{"formula": "Nb6Cr5Ni", "sg": "Immm", "xc": "GGA-PBEsol", "average DOS within approximately ±0.4 eV of the Fermi level [states/eV per atom]": 0.946, "G_VRH [GPa]": 66.65, "Young's modulus (Voigt–Reuss–Hill average) [GPa]": 181.5, "Poisson's ratio (Hill)": 0.361, "polycrystalline longitudinal sound velocity [km s⁻¹]": 6.020, "transverse acoustic velocity vT in polycrystalline form [km s⁻¹]": 2.804}
{"formula": "Sc6AsP2Sb3", "sg": "C2/m", "case": "-1% biaxial strain in the (010) plane", "xc": "GGA-PBEsol", "average DOS within approximately ±0.4 eV of the Fermi level [states/eV per atom]": 0.267, "strain energy Es [meV atom⁻¹]": 2.017, "average in-plane stress (tensile positive) [GPa]": -1.569}
{"formula": "Sc6Zn5In", "sg": "Cmmm", "case": "on the lattice of Sc6Zn5Al", "xc": "N12", "average DOS within approximately ±0.4 eV of the Fermi level [states/eV per atom]": 0.803}
{"formula": "Ta2MoRu8Ni", "sg": "P3m1", "case": "on the lattice of Ta2MoCo8Ni", "xc": "GGA-PBEsol", "average DOS within approximately ±0.4 eV of the Fermi level [states/eV per atom]": 0.860}